{"compound": "monoclinic Sn(SO4)2 (stannic sulfate)", "space_group": "C2/m, #12", "method": "r2SCAN+rVV10", "average Bader volume per Sn atom [Å³]": 10.6, "average Bader volume per S atom [Å³]": 3.6, "average Bader volume per O atom [Å³]": 15.3}
{"compound": "monoclinic Mn2Ca3Li4N6", "space_group": "C2/m, #12", "method": "DFT (r2SCAN)", "average Bader volume per Li atom [Å³]": 3.0, "average Bader volume per Ca atom [Å³]": 12.5, "average Bader volume per Mn atom [Å³]": 9.0, "average Bader volume per N atom [Å³]": 17.2}
{"compound": "orthorhombic ScZnCsTe2Se", "space_group": "Cmcm, #63", "method": "r2SCAN+rVV10", "average Bader volume per Cs atom [Å³]": 37.0, "average Bader volume per Zn atom [Å³]": 14.9, "average Bader volume per Sc atom [Å³]": 11.6, "average Bader volume per Te atom [Å³]": 44.7, "average Bader volume per Se atom [Å³]": 33.0}
{"compound": "C3H6NNaO4", "space_group": "P21/c", "method": "r2SCAN+rVV10", "average Bader volume per Na atom [Å³]": 8.4, "average Bader volume per C atom [Å³]": 7.0, "average Bader volume per O atom [Å³]": 15.8, "average Bader volume per N atom [Å³]": 12.5, "average Bader volume per H atom [Å³]": 3.7}
{"compound": "tetragonal AuPd2Sc2", "space_group": "P4/mbm, #127", "method": "DFT (r2SCAN)", "average Bader volume per Sc atom [Å³]": 10.7, "average Bader volume per Pd atom [Å³]": 21.9, "average Bader volume per Au atom [Å³]": 25.4}
{"compound": "tetragonal Mn2ScYSi2", "space_group": "P4mm, #99", "method": "DFT (r2SCAN)", "average Bader volume per Y atom [Å³]": 16.3, "average Bader volume per Sc atom [Å³]": 12.8, "average Bader volume per Mn atom [Å³]": 13.7, "average Bader volume per Si atom [Å³]": 25.9}
{"compound": "orthorhombic LaWN3 (lanthanum tungsten nitride)", "space_group": "Pmc2_1, #26", "method": "DFT (r2SCAN)", "average Bader volume per La atom [Å³]": 18.0, "average Bader volume per W atom [Å³]": 9.7, "average Bader volume per N atom [Å³]": 12.6}
{"compound": "monoclinic LaKCs2Br6", "space_group": "P2_1/c, #14", "method": "r2SCAN+rVV10", "average Bader volume per Cs atom [Å³]": 40.6, "average Bader volume per K atom [Å³]": 21.0, "average Bader volume per La atom [Å³]": 21.5, "average Bader volume per Br atom [Å³]": 45.5}
{"compound": "tetragonal TiMgSc2C", "space_group": "P4/mmm, #123", "method": "DFT (r2SCAN)", "average Bader volume per Sc atom [Å³]": 13.5, "average Bader volume per Mg atom [Å³]": 19.8, "average Bader volume per Ti atom [Å³]": 25.1, "average Bader volume per C atom [Å³]": 18.6}
{"compound": "Li2Ca5F12", "space_group": "C2/m", "method": "DFT (r2SCAN)", "average Bader volume per Li atom [Å³]": 2.9, "average Bader volume per Ca atom [Å³]": 11.7, "average Bader volume per F atom [Å³]": 15.4}
{"compound": "monoclinic LaSeS", "space_group": "P2_1/c, #14", "method": "DFT (r2SCAN)", "average Bader volume per La atom [Å³]": 20.6, "average Bader volume per Se atom [Å³]": 25.0, "average Bader volume per S atom [Å³]": 28.3}
{"compound": "rhombohedral Os3Pa2Si", "space_group": "R-3m, #166", "method": "DFT (r2SCAN)", "average Bader volume per Pa atom [Å³]": 18.4, "average Bader volume per Os atom [Å³]": 18.6, "average Bader volume per Si atom [Å³]": 11.5}
{"compound": "monoclinic Sn5CaSe6", "space_group": "C2/m, #12", "method": "r2SCAN+rVV10", "average Bader volume per Ca atom [Å³]": 14.1, "average Bader volume per Sn atom [Å³]": 23.7, "average Bader volume per Se atom [Å³]": 31.7}
{"compound": "Pr4V5Si4O22", "space_group": "P-1", "method": "r2SCAN+U", "average Bader volume per Pr atom [Å³]": 16.6, "average Bader volume per V atom [Å³]": 7.6, "average Bader volume per Si atom [Å³]": 2.7, "average Bader volume per O atom [Å³]": 13.5}
{"compound": "Ba3Nb2MoO9", "space_group": "P-3m1", "method": "r2SCAN+U", "average Bader volume per Ba atom [Å³]": 21.4, "average Bader volume per Nb atom [Å³]": 9.4, "average Bader volume per Mo atom [Å³]": 11.8, "average Bader volume per O atom [Å³]": 12.6}
{"compound": "Cs2Li2SiSe4", "space_group": "P-1", "method": "r2SCAN+rVV10", "average Bader volume per Cs atom [Å³]": 39.0, "average Bader volume per Li atom [Å³]": 3.7, "average Bader volume per Si atom [Å³]": 8.4, "average Bader volume per Se atom [Å³]": 42.2}
{"compound": "hexagonal PbAuLa", "space_group": "P6_3/mmc, #194", "method": "DFT (r2SCAN)", "average Bader volume per La atom [Å³]": 24.0, "average Bader volume per Au atom [Å³]": 28.6, "average Bader volume per Pb atom [Å³]": 30.8}
{"compound": "monoclinic VMn2Na2Te6", "space_group": "C2/m, #12", "method": "r2SCAN+rVV10", "average Bader volume per Na atom [Å³]": 10.2, "average Bader volume per Mn atom [Å³]": 12.6, "average Bader volume per V atom [Å³]": 12.2, "average Bader volume per Te atom [Å³]": 41.2}
{"compound": "monoclinic SrAs2O4", "space_group": "C2/m, #12", "method": "r2SCAN+rVV10", "average Bader volume per Sr atom [Å³]": 16.8, "average Bader volume per As atom [Å³]": 20.0, "average Bader volume per O atom [Å³]": 15.1}
{"compound": "Ba3Mg7In4", "space_group": "C2/m", "method": "DFT (r2SCAN)", "average Bader volume per Ba atom [Å³]": 30.2, "average Bader volume per Mg atom [Å³]": 15.2, "average Bader volume per In atom [Å³]": 54.6}
{"compound": "orthorhombic Ir6NbTi5", "space_group": "Immm, #71", "method": "DFT (r2SCAN)", "average Bader volume per Ti atom [Å³]": 8.8, "average Bader volume per Nb atom [Å³]": 13.7, "average Bader volume per Ir atom [Å³]": 20.4}
{"compound": "orthorhombic InCu6Mg", "space_group": "Amm2, #38", "method": "DFT (r2SCAN)", "average Bader volume per Mg atom [Å³]": 5.5, "average Bader volume per Cu atom [Å³]": 14.3, "average Bader volume per In atom [Å³]": 16.2}
{"compound": "Sc2OCl2", "space_group": "C2/m", "method": "r2SCAN+rVV10", "average Bader volume per Sc atom [Å³]": 14.4, "average Bader volume per O atom [Å³]": 12.7, "average Bader volume per Cl atom [Å³]": 28.2}
{"compound": "tetragonal PdRh3Ca2Sb4", "space_group": "P-4m2, #115", "method": "DFT (r2SCAN)", "average Bader volume per Ca atom [Å³]": 14.7, "average Bader volume per Rh atom [Å³]": 22.6, "average Bader volume per Pd atom [Å³]": 21.5, "average Bader volume per Sb atom [Å³]": 24.4}